Computed values

## trigonal CaMn<sub>2</sub>Sb<sub>2</sub> in P-3m1, -2.4% biaxial strain in the (0001) plane, other dimensions held
DFT (PBEsol) results
magnetic moment: 0.0 μB per atom

## orthorhombic Sn<sub>3</sub>GeO<sub>8</sub> in Cmmm
DFT (PBE) results
energy relative to the Immm order: -4.167 meV/atom

## mu-Nb6Fe7 in R-3m, -1% biaxial strain in the (0001) plane
MEAM (force field) results
energy relative to the unstrained cell: 2.118 meV/atom
mean in-plane stress, positive in tension: -2.388 GPa

## α′-CoFe, -3% uniaxial strain along [110], other dimensions held
WC results
density of states within about 0.2 eV of the Fermi level: 0.742 states/eV per atom
mean Fermi velocity: 3.408 10⁵ m/s
spin polarisation near the Fermi level: -62.38 %
largest spin moment on one atom: 2.744 μB
expt.: unstrained CoFe (ordered CsCl type, Pm-3m): ordered moment 3.05 μB (for Fe, approximate)

## titanium nitride, +2.25% biaxial strain in the (001) plane, other dimensions held
MEAM (force field) results
lowest optical phonon at the zone centre (negative if imaginary): 403.4 cm⁻¹

## trigonal AuCu<sub>5</sub>Sn<sub>6</sub> in P-3m1, at 4 GPa
DFT (PBEsol) results
density of states within about 0.4 eV of the Fermi level: 0.306 states/eV per atom

## Cu2GaAlO4 in P-3m1
AM05 results
formation energy: -1.7 eV per atom

## rhombohedral CdZn<sub>4</sub>SeTe<sub>4</sub> in R-3m
r²SCAN+D3(BJ) results
remark: doubtful: it includes the strain energy of another functional's geometry
formation energy: -0.3 eV per atom

## CrTaSe4, sheet, -0.8% uniaxial strain along a shortest lattice vector
MACE-MPA-0 (machine-learned potential) results
energy relative to the unstrained cell: 0.426 meV/atom
uniaxial stress, positive in tension: -0.475 N/m

## Cd2HgS2Se in P3m1
Stillinger-Weber (force field) results
lowest optical phonon at the zone centre (negative if imaginary): 57.69 cm⁻¹

## RhCu2 in P-3m1
LAK results
density of states within about 0.2 eV of the Fermi level: 0.772 states/eV per atom

## monoclinic Cd<sub>3</sub>Zn<sub>3</sub>STe<sub>5</sub> in Cm, -1.5% biaxial strain in the (001) plane, other dimensions held
GLLB-SC results
computed band gap: 1.4 eV

## sinoite (disilicon dinitride oxide)
PBEsol+D3(BJ) results
computed smallest direct gap: 5.094 eV

## cubic KSbP<sub>2</sub> in Fd-3m
DFT (PBEsol) results
volume: 48 Å³ per atom

## Cd4Se3S in P-43m
DFT (r2SCAN) results
volume: 28 Å³ per atom

## cubic TiHfO<sub>4</sub> in F-43m, -0.5% biaxial strain in the (001) plane
PBEsol+D3(BJ)+SOC results
energy relative to the unstrained cell: 0.236 meV/atom
mean in-plane stress, positive in tension: -0.277 GPa